First-principles data

| Crystal | Symmetry | Case | Method | Electron affinity [eV] |
|---|---|---|---|---|
| Ba<sub>2</sub>PtHfO<sub>6</sub> | Fm-3m, No. 225 | (111) slab, terminated by half a plane of Pt, with BaO<sub>3</sub> beneath, from the bulk band edges | HSE06 | 1.75 |
| LaY<sub>3</sub>O<sub>6</sub> | C2, No. 5 | (20-1) slab, YO<sub>3</sub>-terminated, with 2 La beneath, from the bulk band edges | HSE06 | 0.07 |
| Tl<sub>4</sub>Ta<sub>2</sub>S<sub>11</sub> | P-1, No. 2 | (110) slab, TlS<sub>3</sub>-terminated, with Tl beneath, from the bulk band edges | r²SCAN+rVV10 | 3.50 |
| Cu<sub>4</sub>CdZnSn<sub>2</sub>S<sub>8</sub> | P-42m, No. 111 | (102) slab, terminated by half a plane of S, with Cu<sub>2</sub>CdSnS<sub>4</sub> beneath, from the bulk band edges | HSE06 | 4.83 |
| LaAs2 | P21/c | (102) surface, ending in LaAs2 over LaAs2, from the bulk band edges | HSE06 | 3.22 |
| Ni<sub>2</sub>TiO<sub>4</sub> (nickel orthotitanate) | Fd-3m, No. 227 | (110) slab, terminated by half a plane of NiO<sub>2</sub>, with NiTiO<sub>2</sub> beneath, from the bulk band edges | r²SCAN+U | 3.53 |
| KC<sub>6</sub>O<sub>3</sub>NH<sub>2</sub>Cl<sub>2</sub> | P-1, No. 2 | (01-1) slab, terminated by half a plane of Cl, with H beneath, from the bulk band edges | HSE06 | 3.33 |
| Al5C3N | P63mc | (10-10) surface, ending in Al3CN over Al4C4, from the bulk band edges | HSE06 | 2.86 |